Simulation summary

intermediate in the aqueous oxidation of the Si-Ge bond of SiH2(OH)-GeH3 (a cluster model of SiGe) by H2O2 with HF, 3 further explicit waters, etchant at 1 mol/L, its parts already together, multistep oxidation; at this point: adduct by B3LYP-D4/C-PCM => d(Si–Ge) for the bond to the leaving group 2.392 angstrom
the first intermediate in the aqueous cleavage of the Si-Ge bond of SiH(OH)2-GeH3 (a cluster model of SiGe) by water (helped by NH3), 3 further explicit waters, etchant at 1 mol/L, associative path; at this point: adduct by B3LYP-D4/C-PCM => d(Si–Ge) for the bond to the leaving group 2.415 angstrom